Simulation summary

* reactant complex (RC) of the protolysis BCl(OH)2(g) + H2O(g) → B(OH)3(g) + HCl(g), singlet state: PBE0-D3(BJ)//ωB97X-D3(BJ) (remark: not checked against measurements) relative enthalpy ΔH at 298 K (isolated reactants taken as zero) -30.4 kJ/mol
* gas-phase ligand-exchange intermediate (reactants PtHCl(CO)2 + SiH4, products PtH2(CO)2 + SiH3Cl), on the singlet surface, with no reacting bonds present except the existing Pt–Cl and the new Pt–H: r²SCAN-D4//ωB97X-D3(BJ) (remark: not checked against measurements) relative enthalpy ΔH at 298 K (isolated reactants taken as zero) -1.0 kJ/mol
* precursor complex in the gas-phase ligand metathesis of ZrCl4 with Ga(CH3)3 giving Zr(CH3)Cl3 and Ga(CH3)2Cl, singlet state: PW6B95-D3(BJ)//ωB97X-D3(BJ) (remark: not checked against measurements) relative enthalpy ΔH at 298 K (isolated reactants taken as zero) -44.0 kJ/mol
* gas-phase ligand-exchange intermediate (reactants InH2Cl + BH3, products InH3 + BH2Cl), singlet, with both the reactant and the product bonds: PBE0-D3(BJ)//ωB97X-D3(BJ) (remark: not checked against measurements) relative enthalpy ΔH at 298 K (isolated reactants taken as zero) -93.7 kJ/mol
* reactant complex of the gas-phase protolysis Pt(CH3)Cp(OH)2 + H2O → PtCp(OH)3 + CH4, singlet state: PBE0-D3(BJ)//ωB97X-D3(BJ) (remark: not checked against measurements) relative enthalpy ΔH at 298 K (isolated reactants taken as zero) -46.8 kJ/mol
* the reactant complex of the gas-phase protolysis Al(CH3CH(CH3)O)(CH3)2 + PH3 → Al(CH3CH(CH3)O)(CH3)(PH2) + CH4, singlet: r²SCAN-D4//ωB97X-D3(BJ) (remark: not checked against measurements) relative enthalpy ΔH at 298 K (isolated reactants taken as zero) -40.1 kJ/mol
* intermediate of the gas-phase ligand exchange Sc(Me-amd)Cp2 + AlH3 → ScH(Me-amd)Cp + AlH2Cp, singlet, with both the old and the new bonds; Me-amd: N,N'-dimethylacetamidinate: ωB97M-V//ωB97X-D3(BJ) (remark: not checked against measurements) relative enthalpy ΔH at 298 K (isolated reactants taken as zero) -47.0 kJ/mol
* the reactant complex of the gas-phase oxidative addition Ir(C2H4)(acac) + CH3CH2I → Ir(C2H4)(C2H5)(acac)I, singlet; acac: acetylacetonate: PBE0-D3(BJ)//ωB97X-D3(BJ) (remark: not checked against measurements) relative enthalpy ΔH at 298 K (isolated reactants taken as zero) -140.3 kJ/mol
* post-reaction complex of the gas-phase ligand exchange Cu(acac)2 + SiH2I2 → Cu(acac)I + SiH2IOC(CH3)(CHC(CH3)(O)), doublet; acac: acetylacetonate: r²SCAN-D4//ωB97X-D3(BJ) (remark: not checked against measurements) relative enthalpy ΔH at 298 K (isolated reactants taken as zero) -71.0 kJ/mol
* reactant complex of the gas-phase abstraction Ir(EtCp)(CO)2 + CH3 → Ir(cyclo[C(CH2CH2)CHCHCHCH])(CO)2 + CH4, spin doublet: r²SCAN-D4//ωB97X-D3(BJ) (remark: not checked against measurements) relative enthalpy ΔH at 298 K (isolated reactants taken as zero) -4.9 kJ/mol
* reactant complex of the gas-phase oxidative addition Ir(MeCp) + HBr → IrH(MeCp)Br, triplet electronic state: r²SCAN-D4//ωB97X-D3(BJ) (remark: not checked against measurements; strong spin-orbit coupling is left out) relative enthalpy ΔH at 298 K (isolated reactants taken as zero) -98.2 kJ/mol
* gas-phase ligand-exchange intermediate (reactants CuI + Al(C2H5)3, products Cu(C2H5) + Al(C2H5)2I), singlet, with both the reactant and the product bonds: r²SCAN-D4//ωB97X-D3(BJ) (remark: not checked against measurements) relative enthalpy ΔH at 298 K (isolated reactants taken as zero) -162.7 kJ/mol
* intermediate of the gas-phase ligand exchange TiHCpCl2 + BH3 → TiH2CpCl + BH2Cl, singlet, with both the reactant and the product bonds: ωB97M-V//ωB97X-D3(BJ) (remark: not checked against measurements) relative enthalpy ΔH at 298 K (isolated reactants taken as zero) -84.8 kJ/mol
* the reactant complex of the gas-phase protolysis Cu(hfac)(vtms) + N2H4 → Cu(NH2NH)(vtms) + Hhfac, singlet; Hhfac: hexafluoroacetylacetone (enol), hfac: hexafluoroacetylacetonate, vtms: vinyltrimethylsilane, SiC5H12: r²SCAN-D4//ωB97X-D3(BJ) (remark: not checked against measurements) relative enthalpy ΔH at 298 K (isolated reactants taken as zero) -57.9 kJ/mol
* gas-phase ligand-exchange intermediate (reactants CuI + TiCl4, products CuCl + TiCl3I), singlet, with both the reactant and the product bonds: r²SCAN-D4//ωB97X-D3(BJ) (remark: not checked against measurements) relative enthalpy ΔH at 298 K (isolated reactants taken as zero) -66.4 kJ/mol
* pre-reaction complex of the gas-phase silylation MoBr4 + SiHCl3 → Mo(SiCl3)Br3 + HBr, triplet electronic state: PW6B95-D3(BJ)//ωB97X-D3(BJ) (remark: not checked against measurements) relative enthalpy ΔH at 298 K (isolated reactants taken as zero) -11.0 kJ/mol